We ran r2SCAN-L on MnNiSeS (Pmm2) (+2% uniaxial strain along [010], other dimensions held) and found that its DOS near EF (about ±0.2 eV) is 0.593 states/eV per atom and its mean magnitude of the group velocity on the Fermi surface is 2.859 10⁵ m/s.
When SrLa2Cu3Ag3 (P-62m) (+1.6% uniaxial strain along [11-20]) is calculated with PBEsol, the DOS near EF (about ±0.2 eV) is 0.653 states/eV per atom, the elastic strain energy is 0.810 meV/atom and the stress along the uniaxial loading direction (positive for tension) is 0.690 GPa.
When ZrIrGa5 (P4/mmm) is calculated with LDA, the DOS near EF (about ±0.2 eV) is 0.377 states/eV per atom.
When orthorhombic Fe2CoAl2Ga2 (Fmmm) (-3% (001) biaxial strain) is calculated with PBEsol, the DOS near EF (about ±0.2 eV) is 0.504 states/eV per atom, the elastic strain energy is 30.27 meV/atom and the direction-averaged in-plane stress σip (positive for tension) is -13.05 GPa.
We ran HSE06 on cubic PtGa (Pm-3m) (in the PtAl lattice) and found that its DOS near EF (about ±0.2 eV) is 0.307 states/eV per atom and its mean magnitude of the group velocity on the Fermi surface is 11.39 10⁵ m/s.
When tetragonal PtCo2Ge2 (P4/mbm) is calculated with GAM, the DOS near EF (about ±0.2 eV) is 0.708 states/eV per atom.
We ran optB86b-vdW on Hf3NbC2Si2 (P3m1) (+1.5% uniaxial strain along [1-100]) and found that its DOS near EF (about ±0.2 eV) is 0.454 states/eV per atom.
We ran WC on Al (Fm-3m) and found that its DOS near EF (about ±0.2 eV) is 0.387 states/eV per atom and its mean magnitude of the group velocity on the Fermi surface is 14.91 10⁵ m/s.
We ran PBEsol+D3 on orthorhombic ordered In0.5Ga0.5As (Pmm2) and found that its DOS near EF (about ±0.2 eV) is 0.355 states/eV per atom.
We ran MVS on tetragonal BaAuSn3 (I4mm) and found that its DOS near EF (about ±0.2 eV) is 0.213 states/eV per atom.
We ran PBEsol on orthorhombic RuNi5 (Cmmm) and found that its DOS near EF (about ±0.2 eV) is 1.782 states/eV per atom.
When hexagonal CaNiSi2 (P63/mmc) (-1% strain applied along the [0001] axis) is calculated with r2SCAN, the DOS near EF (about ±0.2 eV) is 0.294 states/eV per atom, the elastic strain energy is 0.615 meV/atom and the stress along the uniaxial loading direction (positive for tension) is -1.081 GPa.
We ran M11-L on monoclinic Mo2ReS4Se2 (Cm) (under 1 GPa) and found that its DOS near EF (about ±0.2 eV) is 0.356 states/eV per atom.
When orthorhombic V3Sb (Cmcm) is calculated with r2SCAN, the DOS near EF (about ±0.2 eV) is 0.662 states/eV per atom, the polycrystalline shear modulus in the Voigt-Reuss-Hill approximation is 48.16 GPa, the isotropic Young's modulus in the Voigt–Reuss–Hill (VRH) scheme is 130.6 GPa, the Poisson's ratio (Voigt–Reuss–Hill average) is 0.356, the longitudinal wave speed cL in a polycrystal is 5.349 km s⁻¹ and the speed of sound (shear waves, polycrystal) is 2.532 km s⁻¹.
We ran r2SCAN+rVV10 on tetragonal MoZn (I4/mmm) (+1% (100) biaxial strain) and found that its DOS near EF (about ±0.2 eV) is 0.337 states/eV per atom, its elastic strain energy is 2.967 meV/atom and its direction-averaged in-plane stress σip (positive for tension) is 3.189 GPa.
We ran WC on orthorhombic Ta3W3Mo2 (Immm) (under uniaxial strain of +2.4% in the [001] direction, other dimensions fixed) and found that its DOS near EF (about ±0.2 eV) is 0.502 states/eV per atom.
When PdAu5Cu4 (Cmmm) is calculated with HSE06, the DOS near EF (about ±0.2 eV) is 0.204 states/eV per atom.
We ran TM on trigonal In4P (P-3m1) and found that its DOS near EF (about ±0.2 eV) is 0.273 states/eV per atom.
We ran PBEsol on orthorhombic La3LuCo4Sn2 (Amm2) (under 3 GPa) and found that its DOS near EF (about ±0.2 eV) is 0.848 states/eV per atom, its spin polarization near the Fermi level is -7.08 % and its largest on-site spin moment is 0.448 μ_B.
We ran vdW-DF-C09 on orthorhombic LaSc2Si4 (Immm) ((001) plane strained biaxially by -1.5%, remaining dimensions unchanged) and found that its DOS near EF (about ±0.2 eV) is 0.432 states/eV per atom.
When orthorhombic Lu4PdPtN4 (Cmmm) is calculated with TASK, the DOS near EF (about ±0.2 eV) is 0.049 states/eV per atom.
We ran LAK on hexagonal Hf6VSb2 (P-62m) (under 3 GPa) and found that its DOS near EF (about ±0.2 eV) is 0.683 states/eV per atom.
When rhombohedral ordered In0.5Ga0.5As0.25Sb0.75 (R-3m) (-0.75% strain applied along the [0001] axis) is calculated with AM05 (remark: doubtful), the DOS near EF (about ±0.2 eV) is 0.588 states/eV per atom.
When Fe3Co4Sn2 (P-3m1) is calculated with optB86b-vdW, the DOS near EF (about ±0.2 eV) is 0.888 states/eV per atom, the spin polarization near the Fermi level is -54.18 % and the largest on-site spin moment is 2.819 μ_B.
When tetragonal ScPt5In2 (I4/mmm) (-1.5% (001) biaxial strain) is calculated with LDA, the DOS near EF (about ±0.2 eV) is 0.307 states/eV per atom.
We ran MS-B86bl on rhombohedral Cr3Fe3Ge2 (R32) (in the Cr3Mo3Ge2 lattice) and found that its DOS near EF (about ±0.2 eV) is 0.827 states/eV per atom, its spin polarization near the Fermi level is -21.68 % and its largest on-site spin moment is 2.445 μ_B.
When Sc2InS (R3m) is calculated with r2SCAN, the DOS near EF (about ±0.2 eV) is 0.514 states/eV per atom and the mean magnitude of the group velocity on the Fermi surface is 3.797 10⁵ m/s.
When trigonal GaBr2 (P-3m1) is calculated with BEEF-vdW, the DOS near EF (about ±0.2 eV) is 1.148 states/eV per atom, the mean magnitude of the group velocity on the Fermi surface is 1.976 10⁵ m/s, the polycrystalline shear modulus in the Voigt-Reuss-Hill approximation is 3.60 GPa, the isotropic Young's modulus in the Voigt–Reuss–Hill (VRH) scheme is 9.84 GPa, the structural energy difference relative to the Cm form is 264.4 meV/atom and the Poisson's ratio (Voigt–Reuss–Hill average) is 0.368.
We ran r2SCAN+rVV10 on tetragonal Ta3B2 (P4/mbm) (+1% strain applied along the [100] axis) and found that its DOS near EF (about ±0.2 eV) is 0.243 states/eV per atom.
When tetragonal Mn2Co5Pt (P4mm) (+2% (110) biaxial strain) is calculated with PBEsol, the DOS near EF (about ±0.2 eV) is 1.018 states/eV per atom, the spin polarization near the Fermi level is -26.21 %, the largest on-site spin moment is 3.334 μ_B, the elastic strain energy is 8.815 meV/atom and the direction-averaged in-plane stress σip (positive for tension) is 6.031 GPa.
When VCu2Ge (I4/mmm) is calculated with OFR2, the DOS near EF (about ±0.2 eV) is 0.836 states/eV per atom and the mean magnitude of the group velocity on the Fermi surface is 3.418 10⁵ m/s.
We ran r2SCAN+D3(BJ) on rhombohedral V2CAs2 (R-3m) (-0.75% (0001) biaxial strain) (remark: doubtful: the average over energy may be far from the value at the Fermi level itself, and can even change the other way) and found that its DOS near EF (about ±0.2 eV) is 0.681 states/eV per atom.